First-principles data

According to r²SCAN, Li3SbO4 (space group P-43n) has an electron effective mass of 0.54 mₑ.
At the r2SCAN+D3(BJ) level, C10H6S2 (space group P-1) shows an electron effective mass of 1.50 mₑ.
According to GGA-PBEsol, BaLuAgS3 (space group Cmcm) ((001) biaxial strain, ε∥ = +1%, ε⊥ = 0) has an electron effective mass of 0.64 mₑ.
According to GGA-PBEsol, K4Au2PBi (space group Amm2) (-1% [100] uniaxial strain) has an electron effective mass of 0.31 mₑ.
At the r²SCAN level, BaLaAlO4 (space group Imma) shows an electron effective mass of 0.70 mₑ.
At the r²SCAN level, Ag2InAsSe4 (space group I-4) shows an electron effective mass of 0.41 mₑ.
According to vdW-DF, Pb7Se6Te (space group R3m) has an electron effective mass of 0.43 mₑ.
According to MS2, PbHfSiO5 (space group C2/c) (lattice parameters set to CaHfSiO5 values) (remark: doubtful) has an electron effective mass of 1.19 mₑ.